Calculated properties

PET-OMAD-S (machine-learned potential) run on WMoGe2Si2 (Amm2) finished: V/N = 14.1 Å^3/atom
PET-OMat-S (machine-learned potential) run on Cd2SSe (#115) finished: V/N = 28.0 Å^3/atom
DFT-PBEsol run on EuF2 (Fm-3m), (111) surface, 10.0 Å film finished: largest local magnetic moment (spin contribution) = 6.663 Bohr magnetons
DFT-PBE run on LaPd2Si2 (#139) finished: formation energy per atom = -0.92 eV/atom
r2SCAN+rVV10 run on Co3Ag3Sb2 (P4mm), neutral Ag vacancy (next to 6 Ag, 2 Co and 4 Sb), 32-atom cell finished: electronic DOS in a window of about ±0.4 eV centered on the Fermi energy = 0.548 states/eV per atom, spin polarization around the Fermi energy = -49.73 %, net spin magnetisation per cell = 19.6 Bohr magnetons, largest local magnetic moment (spin contribution) = 2.087 Bohr magnetons
DFT-PBE run on MgSb2Si (010) (#33), 4.5 Å thick layer finished: theoretical min. direct gap = 0.899 eV
AM05 run on O8Ru3W (#10) finished: electronic DOS in a window of about ±0.4 eV centered on the Fermi energy = 0.631 states/eV per atom
SevenNet-0+D3(BJ) (machine-learned potential) run on S2W (#194), atomically thin sheet, 3-layer finished: energy of cleavage = 0.53 J/m²